First-principles data

Formula & Space group & Theory & Remark & Result \\
\hline
TaNiCuZn & F$\bar{4}$3m & r2SCAN-L & - & computed bandgap energy 0.00 eV \\
TeSe$_5$ & C2 & PET-OMAD-S (machine-learned potential) & - & bulk elastic modulus 29 GPa \\
LaScSb & I4/mmm & vdW-DF-cx & - & E$_{form}$ -0.90 eV/atom \\
TeS2 & P-3m1 & evGW0@r2SCAN & - & computed bandgap energy 0.57 eV \\
HfTaAsP & P6$_3$mc & MS2 & - & density of electronic states g(E) within roughly 0.2 eV on either side of the Fermi level 0.383 states/eV per atom \\
Mg$_4$HfSiO$_8$ & F$\bar{4}$3m & PBEsol & without LO-TO splitting & highest Γ-point phonon frequency 831 1/cm \\
AuCu$_3$ & I4/mmm & r2SCAN & - & density of electronic states g(E) within roughly 0.2 eV on either side of the Fermi level 0.276 states/eV per atom; avg. Fermi velocity v$_F$ 10.81 10⁵ m/s; Drude plasma energy ħω_p averaged over directions 8.244 eV; intraband plasma energy for polarisation parallel to the basal plane 8.011 eV; Drude plasma frequency for light polarized along c 8.691 eV; direction-averaged resistivity scaling figure of merit (ρ$_{0λ}$) 8.091 10⁻¹⁶ Ω m² \\
Sr$_2$P$_2$O$_2$S$_3$ & C2/m & r2SCAN & doubtful & average electron effective mass 0.39 m_0 \\